Calculated properties

- rhombohedral As2 K4 Zn1 [R-3m], (11-20)-oriented surface, thickness t = 11.4 Å: PBEsol+D3(BJ) valence band maximum below the vacuum level 2.3 eV
- triclinic ordered MgSi0.25Ge0.75N2 [P1]: PBEsol (remark: doubtful: it includes the strain energy of another functional's geometry) enthalpy of mixing ΔH_mix from the Pna21 end members MgGeN2 and MgSiN2 4.404 meV/atom